Task: estimate the rev-vdW-DF2 result for the H-transfer step from adsorbed SiH(CH$_3$)$_3$ to the Ru(0001) surface, SiH(CH$_3$)$_3$* → Si(CH$_3$)$_3$* + H* (remark: not checked against measurements).
Answer: reaction energy (each species adsorbed separately) -1.41 eV